Simulation summary

[r²SCAN+rVV10] freestanding Hf0.5Zr0.5O2 membrane with (111) faces and 3 cation layers, derived from the polar oIII polymorph (Pca2_1), polar axis c, Hf and Zr in alternate planes, in-plane lattice relaxed, with areas as cut, bare (remark: not checked against measurements; includes the effect of the field from its faces' net charge): energy gained by relaxing the in-plane lattice = 34.9 meV per cation